Task: estimate the r2SCAN ΔSCF on r2SCAN+rVV10 geometries result for a C atom (in C3H7O; bonded to H, O and 2 C) of reacted acetone (turned into C3H7O (with H from the slab, on Si)) on Si(111) surface with each outermost Si atom capped by one H atom (θ = 0.87 nm⁻²) (remark: not checked against measurements; other products may be lower).
Answer: core-level C 1s binding-energy shift (relative to C bonded to O and 2 C in gaseous acetone) -2.73 eV, initial-state part of the C 1s shift (relative to C bonded to O and 2 C in gaseous acetone) -0.58 eV and final-state (screening) part of the C 1s shift (relative to C bonded to O and 2 C in gaseous acetone) -2.15 eV

Task: estimate the r2SCAN with semicore states result for a Zn atom (bonded to 4 O at 1.93 to 2.00 Å) in amorphous In-Ga-Zn oxide (In:Ga:Zn = 3:1:1) (defect-free, quenched sample 6) (remark: such values missed their lab check; a learned potential made the glass).
Answer: ⁶⁷Zn quadrupolar coupling constant C_Q -6.0 MHz

Q: What does HSE06 give for interstitial O near the interface of amorphous Al2O3 on amorphous SiO2 (5.5 Å into the amorphous Al2O3 from interface 2, bonded to 1 O at charge +2, bonded to 2 Al at charge -2) (remark: one site in one model; this method missed its lab check)?
A: The isotropic 17O hyperfine splitting constant of the atom bearing the most spin density, in the +2 charge state is -41.9 MHz.

Task: estimate the harmonic transition-state theory on RPBE//rev-vdW-DF2 result for the reaction SiH2Cl2* → SiH2Cl* + Cl* on Si-terminated MnP-type RhSi(011) (axes b < a < c) precovered with 4.4 CH2CHCH2 per nm² (lateral cell area: 1.58 nm²) (remark: the layer rearranges into a higher form than its reference, and a lower one may exist; the barrier may be too high, as the path starts above the reactants' lowest state).
Answer: log10 of the reverse reaction rate per site in s⁻¹ at unit coverages and 300 °C -9.9

Task: estimate the LAK on r2SCAN geometries result for an O atom (neighbours Ga at 1.82 Å (which has 4 O), Ga at 1.86 Å (4 O), Zn at 1.91 Å (3 O); 3.62 Å from the defect) at an O vacancy (charge 0; the missing O was bonded to 2 Ga and 1 Zn; nearest metals Ga at 0.9 Å, Ga at 2.0 Å, Zn at 2.2 Å, Zn at 2.9 Å and Ga at 3.2 Å) in amorphous In-Ga-Zn oxide (In:Ga:Zn = 2:3:1) (remark: such values missed their lab check; a learned potential made the glass; includes a lasting rearrangement of the glass).
Answer: ¹⁷O quadrupole coupling C_Q (eQV_zz/h) 4.97 MHz and asymmetry ηQ of the quadrupole coupling tensor 0.57

Q: What does ωB97M-V/SMD//B3LYP-D4 with no outer waters give for [Bi(C2O4)2(H2O)3]⁻(aq) (distorted pentagonal bipyramidal, singlet, ligand bound by 4 carboxyl O; ligand, in any protonation state: oxalate)?
A: The lowest Wiberg bond index (WBI) among the Bi–carboxyl O bonds is 0.30, the WBI_max for Bi–O(carboxyl) is 0.41, the minimum bismuth–water Wiberg bond index is 0.15 and the largest Bi–O(water) Wiberg bond index is 0.16.

Q: What does PBEsol give for the band of the Mo-O stretch of O bonded to Mo (one mode per cell) at the reacting site after the step O-H* + O-MoO2Cl* → (O)2MoO2* + HCl (earlier: MoO2Cl2 binds at O-H and loses Cl as HCl) on hydroxylated monoclinic HfO2(001) (bridging OH density 7.6 nm⁻²) (A_cell = 1.1 nm²) (remark: such values missed their lab check in r2SCAN+rVV10; the product may have lower forms)?
A: The harmonic wavenumber is 1004 cm^-1.

Q: What does PBEsol on HSE06 geometries give for Co replacing Ga (Co_Ga) in IGZO (InGaZnO4) (space group P2/m) (Ga and Zn ordered in rows, charge -1, spin 3/2, about Cs symmetry, nucleus: In with 6 O at 2.15 to 2.22 Å, 3.6 Å from the atom with the most spin, mean of 2 alike)?
A: The ¹¹⁵In nuclear quadrupole coupling constant is 153 MHz and the site spin magnetisation (Voronoi-cell integration) is 0.002 electrons.

Task: estimate the optB86b-vdW result for a 5-layer stack of InSe in AbbA BccB AbbA BccB CaaC stacking (stacking written from the bottom layer up, anion sites capitalized) (remark: not checked against measurements).
Answer: average electrostatic potential at the atoms of layer 2 relative to those of layer 1 (layers numbered from the bottom) 10.5 mV, average electrostatic potential at the atoms of layer 3 relative to those of layer 2 (layers numbered from the bottom) 14.8 mV, average electrostatic potential at the atoms of layer 4 relative to those of layer 3 (layers numbered from the bottom) -10.7 mV and average electrostatic potential at the atoms of layer 5 relative to those of layer 4 (layers numbered from the bottom) -28.9 mV

Q: What does HSE06-D3(BJ)//r2SCAN+rVV10 give for the reaction OH* + aniline → NHPh* + H2O (surface group's replacement) on hydroxyl-terminated hexagonal La2O3(0001) with a surface OH density of 10.0 nm⁻² (lateral cell area of 1.20 nm²) (remark: not checked against measurements; the product isn't quite the equation's)?
A: The ΔE_rxn from the separated reactants to the separated products is 0.37 eV, the product-complex energy relative to the separated reactants (products adsorbed, not yet desorbed) is -0.41 eV and the energy of desorption of the gaseous product is 0.77 eV.

Task: estimate the ωB97X-D3(BJ) result for the reactant complex of the gas-phase abstraction Rh(EtCp)(chd) + CH3 → Rh(cyclo[CH2CHCHCHCHCH])(EtCp) + CH4 (doublet; chd: 1,3-cyclohexadiene).
Answer: ΔS(298 K, 1 bar) relative to separated reactants -92.7 J/(mol K), sum of Hirshfeld charges on the atoms of the first reactant 0.00 e and summed atomic spin populations Σρ_spin of the reactant 1 fragment 0.02

Task: estimate the HSE06 on r2SCAN geometries result for a Ga atom (bonded to 4 O; 3.04 Å from the defect) at an O vacancy holding one H (charge +1; as H on metal; the missing O was bonded to 1 Ga and 3 Zn; nearest metals Zn at 1.7 Å, Zn at 2.1 Å, Zn at 2.2 Å, Ga at 3.0 Å and Zn at 3.4 Å) in amorphous gallium-zinc oxide (1:5 Ga:Zn) (remark: such values missed their lab check; a learned potential made the glass).
Answer: ⁷¹Ga quadrupole coupling C_Q (eQV_zz/h) 25.7 MHz

Q: What does r2SCAN molecular dynamics give for one impact of a neutral 50 eV Ar atom on amorphous SiO2 with 1.4 free OH per nm² (incident at 75° from the normal, on a line that passes 1.09 Å from O 0.7 Å below the top and 0.87 Å from Si 1.7 Å below the top, slab at 0 K, at the moment of the greatest force on the projectile) (remark: one trajectory, not a mean; a learned potential made the glass)?
A: The force on the bombarding species is 50.1 eV/Å, the d(projectile–nearest Si) is 1.50 Å and the instantaneous penetration depth of the projectile from the topmost host atom (negative above it) is 0.42 Å.

Q: What does rev-vdW-DF2 give for the reaction Al(N(CH3)2)* → Al* + N(CH3)2* on Al/Cu-terminated θ-CuAl2(101) (remark: this method puts whole depositions too far uphill)?
A: The ΔEr (each adsorbed species calculated separately) is -0.01 eV.

Q: What does harmonic transition-state theory on r2SCAN+rVV10//rev-vdW-DF2 give for Cl migration from CuCl* onto adsorbed Al(CH3CH(CH2)CH3)3, leaving Al(CH3CH(CH2)CH3)3Cl* and Cu*, at the Al/Cu-terminated η2-CuAl(001) surface with axes b < c < a (remark: the same calculation in rev-vdW-DF2 missed its lab check on barriers; a pose with a barely broken bond is lower; only an estimate, as no saddle converged)?
A: The log10 of the forward rate coefficient in s⁻¹ per surface site at 200 °C, for unit coverages of the reactants is -5.2, the log10 of the forward rate coefficient in s⁻¹ per surface site at 300 °C, for unit coverages of the reactants is -2.2 and the log10 of the forward rate coefficient in s⁻¹ per surface site at 400 °C, for unit coverages of the reactants is 0.0.

Task: estimate the rev-vdW-DF2 with HSE06 band edges result for a Si interstitial defect (Si_i) in Ge4S3Se (space group P-1) (chemically ordered alloy, elemental reservoirs (Δμi = 0 for all species)) (remark: a lower state may be missing; not checked against measurements).
Answer: E_form (EF at midgap) 1.88 eV and thermodynamically stable charge state at EF = E_VBM + Eg/2 0.00 e